Computed values

Compound  System  Theory  Remark  Result
clean Si(111)-2×2 with adatoms  reaction BCl3(g) → BCl2* + Cl* (dissociative adsorption; BCl2 goes to the Si rest atom and Cl to the Si adatom) at an adatom and the nearest rest atom (bare Si and bare Si), 1.54 nm² cell  RPBE//r2SCAN+rVV10  r2SCAN+rVV10 missed its lab check on barriers  activation barrier (from the adsorbed state) 0.18 eV; transition-state energy (relative to the separated reactants) -0.27 eV; reverse barrier 1.05 eV
dried amorphous SiO2, with strained, exposed Si and 1.4 free OH per nm²  reaction Ru(tmm)(CO)3 → Ru(tmm)(CO)2* + CO (Ru(tmm)(CO)3 = tricarbonyl(trimethylenemethane)ruthenium), 1.45 nm² cell  rev-vdW-DF2//r2SCAN+rVV10  r2SCAN+rVV10 missed its lab check on barriers; a lower path may exist; one patch of a glass that a learned potential made; the slab has a lower form  activation barrier (from the adsorbed state) 1.85 eV; transition-state energy (relative to the separated reactants) 1.29 eV